{"formula": "Co", "sg": "P63/mmc", "case": "P migration by the interstitial mechanism, ferromagnetic, at the highest saddle for diffusion within the (001) plane, P next to 6 Co, host Co displaced off the lattice sites", "xc": "RPBE", "partial charge on phosphorus from Bader analysis [e]": -0.25, "V_Bader(P) [Å^3]": 11.6, "atomic magnetic moment of phosphorus [μB]": 0.04, "total magnetic moment change ΔM with respect to the pristine host [μB]": -2.9}
{"formula": "Ni", "sg": "Fm-3m", "case": "P migration by the interstitial mechanism, ferromagnetic, at the highest saddle for diffusion in three dimensions, P next to 6 Ni", "xc": "RPBE", "partial charge on phosphorus from Bader analysis [e]": 0.03, "V_Bader(P) [Å^3]": 11.2, "atomic magnetic moment of phosphorus [μB]": 0.00, "total magnetic moment change ΔM with respect to the pristine host [μB]": -3.7}
{"formula": "hafnon (HfSiO₄)", "case": "P incorporated on the Si sublattice, charge -1, atom: P with 3 O at 1.57 to 1.59 Å and 1 Si at 2.31 Å, part of the defect", "xc": "r2SCAN meta-GGA", "ground-state Bader charge of P [e]": 2.29}
{"formula": "zinc-blende InP", "case": "Ag incorporated on the In sublattice, charge -2, atom: P with 1 Ag at 2.47 Å and 3 In at 2.52 Å, 2.5 Å from the defect", "xc": "r2SCAN meta-GGA", "ground-state Bader charge of P [e]": -0.72, "Bader charge difference Δq of P (defective minus pristine crystal) [e]": 0.10}
{"formula": "Mo3Al", "sg": "Pm-3n", "case": "P migration by the interstitial mechanism, at the highest saddle for diffusion in three dimensions, P next to 6 Mo and 1 Al, host Mo displaced off the lattice sites", "xc": "r2SCAN meta-GGA", "partial charge on phosphorus from Bader analysis [e]": -1.30, "V_Bader(P) [Å^3]": 15.2}
{"formula": "Pd", "sg": "Fm-3m", "case": "P migration by the interstitial mechanism, at the highest saddle for diffusion in three dimensions, P next to 6 Pd", "xc": "r2SCAN meta-GGA", "remark": "run without spin, though r2SCAN would give the crystal moments", "partial charge on phosphorus from Bader analysis [e]": 0.69, "V_Bader(P) [Å^3]": 9.7}
{"formula": "an extra P atom in amorphous TaB2", "case": "relaxed from the largest voids, mean over sites", "xc": "r2SCAN meta-GGA", "remark": "a learned potential made the glass", "q_Bader(P) at the lowest-barrier saddle point [e]": -0.95, "V_Bader(P) at the lowest-barrier saddle point [Å^3]": 15.0, "P magnetic moment at the saddle point of the easiest hop [μB]": 0, "closest-atom distance from P at the transition state of the lowest-barrier diffusion hop [Å]": 1.89}
{"formula": "a-SiO₂ (4.1 OH/nm²)", "case": "P atom (in ClP; bonded to Cl, and to 2 O of the surface) of the adsorbed product of the step O-H* + O-PCl2* → (O)2PCl* + HCl (earlier: PCl3 binds at O-H and loses Cl as HCl), coverage 0.69 per nm²", "xc": "r²SCAN on r²SCAN+rVV10 geometries", "remark": "one small patch, and a learned potential made the glass; the surface is metastable, as it has a lower form; the product may have lower forms", "Bader charge on P in the ground state [e]": 2.09, "Bader charge on P in the core-hole state, including the charge of the hole [e]": 1.93, "Bader electrons gained by the adsorbate upon core-hole creation (overestimates the charge transfer)": 0.69}
{"formula": "an extra P atom in amorphous Ti38B25N37", "case": "relaxed from the largest voids, mean over sites", "xc": "r2SCAN meta-GGA", "remark": "a learned potential made the glass", "q_Bader(P) at the lowest-barrier saddle point [e]": -0.54, "V_Bader(P) at the lowest-barrier saddle point [Å^3]": 18.4, "P magnetic moment at the saddle point of the easiest hop [μB]": 0, "closest-atom distance from P at the transition state of the lowest-barrier diffusion hop [Å]": 1.85}
{"formula": "TiN", "sg": "Fm-3m", "case": "P in an interstitial position, most stable site, P takes a site of N and pushes that atom out, P next to 6 Ti and 2 N, host N displaced off the lattice sites", "xc": "r2SCAN meta-GGA", "partial charge on phosphorus from Bader analysis [e]": -1.45, "V_Bader(P) [Å^3]": 16.6}